Computed values

KCaSbBr<sub>2</sub>Cl<sub>4</sub> (C2, No. 5) by HSE06 → calculated band gap 4.17 eV
MgSnP<sub>2</sub>O<sub>8</sub> (C2/m, No. 12), +0.5% isotropic strain within the (010) plane by r2SCAN → lattice constant a 7.948 Å, lattice constant b 5.249 Å, lattice constant c 6.572 Å, density 4.034 g/cm³, mean distance to the nearest neighbour 1.604 Å, shortest distance from Mg to its first shell of neighbours 1.960 Å
Cs<sub>2</sub>ScI<sub>5</sub> (P4/mmm, No. 123), uniaxial strain ε = +1.5% along [001] by HSE06 (remark: doubtful) → hole mass (harmonic mean over directions) 0.925 m_e
SrPtCl<sub>6</sub> (R-3m, No. 166), same cell size and shape as SrPtBr<sub>6</sub> by TASK (remark: doubtful) → hole mass (harmonic mean over directions) 4.601 m_e
Cu2B2S2TeSe (C2) by r2SCAN → volume 16.5 Å³/atom
BaBiPS<sub>4</sub> (C2/m, No. 12), same cell size and shape as BaBiBS<sub>4</sub> by PBEsol → density of states within about 0.4 eV of the Fermi level 0.219 states/eV per atom
Hf<sub>3</sub>RuRh<sub>2</sub> (P4/mmm, No. 123), at 4 gigapascals by PET-OMat-S (machine-learned potential) → volume 16.9 Å³/atom
ordered NbW<sub>0.5</sub>Mo<sub>0.5</sub> (P4/mmm, No. 123) by r2SCAN → elastic Debye temperature 338.5 K
ordered Cd<sub>0.75</sub>Hg<sub>0.25</sub>S (Pmm2, No. 25) by r2SCAN → volume 25.6 Å³/atom
Mn<sub>3</sub>Hg<sub>3</sub>S<sub>4</sub>Te<sub>2</sub> (P3m1, No. 156), same cell size and shape as Zn<sub>3</sub>Hg<sub>3</sub>S<sub>4</sub>Te<sub>2</sub> by HSE06 → largest spin moment on one atom 4.520 μB
HfSiO<sub>4</sub> (hafnium silicate) (Pmmm, No. 47) by PBE0 → calculated smallest direct gap 4.436 eV
Ta3NbO5 (Cm) by PBEsol → calculated band gap 0.00 eV
ordered Hg<sub>0.2</sub>Zn<sub>0.8</sub>S<sub>0.6</sub>Se<sub>0.4</sub> (Imm2, No. 44), +2.4% isotropic strain within the (100) plane by PET-OMat-S (machine-learned potential) → volume 23.5 Å³/atom
Mg2LuWO6 (C2/m) by PBEsol → mean distance from the Mg site to its 5 nearest neighbours 2.128 Å
RhMnNi<sub>2</sub>Se<sub>8</sub> (C2/m, No. 12) by LDA (remark: not the ground state) → net moment 0.21 μB/atom
B3AlP4 (Amm2) by PET-OMat-S (machine-learned potential) → elastic Debye temperature 781.4 K